Simulation summary

[BEEF-vdW on rev-vdW-DF2 geometries] unmodified iridium (111), ordered monolayer of the alcohol C18H38O (R-OH → RO* + ½ H2, R = octadecyl), 4.49 molecules per nm², 2 per cell (remark: not checked against measurements; a thicker slab probably binds a little more strongly): ΔE_rxn per molecule (vs uncoated surface + gas, negative if favourable) = -0.80 eV
[harmonic transition-state theory on RPBE//rev-vdW-DF2] HfSi(210) surface reaction SiBr₂* → SiBr* + Br* (Si-terminated slab, cell edges b < c < a): log10 of the forward rate coefficient in s⁻¹ at 200 °C = 11.6, log10 of the forward rate coefficient in s⁻¹ at 300 °C = 11.8, log10 of the forward rate coefficient in s⁻¹ at 400 °C = 11.9, log10 of the reverse reaction rate per site in s⁻¹ at unit coverages and 300 °C = 8.8, log10 of the reactive sticking probability at 300 °C = 0.0